Simulation summary

r2SCAN predicts that Mg3Pd3AgZn2 in P-62m has an E_form of -0.42 eV per atom.
r²SCAN+rVV10 predicts that KScI4 in C2/c has an E_form of -1.46 eV per atom.
r2SCAN gives CrPt7 in Fm-3m an E_form of -0.16 eV per atom.
r²SCAN+rVV10 gives Hg3PCl3 in P-3m1 an E_form of -0.62 eV per atom.
r²SCAN+rVV10 predicts that SrCe3S6 in P2_1/m has an E_form of -2.31 eV per atom.
r2SCAN predicts that MgPd4In in Cmmm has an E_form of -0.54 eV per atom.
r²SCAN+rVV10 gives Na3PuSb2Te6 in C2/m an E_form of -0.81 eV per atom.
r2SCAN predicts that ZrCuAuAl in P6_3mc has an E_form of -0.51 eV per atom.
r²SCAN+U predicts that NpTaO5 in C2/c has an E_form of -3.22 eV per atom.
r²SCAN+rVV10 gives Pd4BiSb12 in Im-3 an E_form of -0.18 eV per atom.
r2SCAN predicts that Zr3CoNiPdAl3 in P-6 has an E_form of -0.69 eV per atom.
r2SCAN gives LaTaN2S in P4mm an E_form of -1.69 eV per atom.
r²SCAN+rVV10 gives La4P3 in I-43d an E_form of -1.55 eV per atom.
r2SCAN gives LiYCr2O8 in I-4m2 an E_form of -2.38 eV per atom.
r²SCAN+rVV10 predicts that Rb2RuCl5F in I4mm has an E_form of -1.74 eV per atom.
r2SCAN gives K2MgU3O11 in R-3c an E_form of -3.14 eV per atom.
r2SCAN predicts that Y5AgS4 in C2/m has an E_form of -1.84 eV per atom.
r2SCAN gives CoPt2Cu in P4/mmm an E_form of -0.17 eV per atom.
r2SCAN gives Nb6GaGe in Pm-3 an E_form of -0.28 eV per atom.
r2SCAN predicts that MgPt2Sn2 in C2/m has an E_form of -0.45 eV per atom.
r2SCAN gives Hf3RhIr2 in P4/mmm an E_form of -0.93 eV per atom.
r2SCAN predicts that AgMn4S8 in F-43m has an E_form of -0.72 eV per atom.
r2SCAN predicts that Pr2Tl in Pmmn has an E_form of -0.40 eV per atom.
r²SCAN+rVV10 gives C8H12CdN8O4 in P2_1/c an E_form of -0.30 eV per atom.
r2SCAN predicts that LiPtRhO4 in Imma has an E_form of -1.14 eV per atom.
r2SCAN predicts that Sr2Mg4Sn3Ge in P-4m2 has an E_form of -0.47 eV per atom.
r2SCAN predicts that NaTl2AsF6 in Fm-3m has an E_form of -2.22 eV per atom.
r²SCAN+rVV10 predicts that K3NpCl7 in Cm has an E_form of -2.27 eV per atom.
r²SCAN+rVV10 gives VMo2Te6 in C2/m an E_form of -0.31 eV per atom.
r2SCAN gives IrNb3Te6 in P6_322 an E_form of -0.41 eV per atom.
r2SCAN predicts that FeRhIrPd in P4mm has an E_form of -0.05 eV per atom.
r2SCAN gives Cs3ZnF6 in C2/m an E_form of -2.61 eV per atom.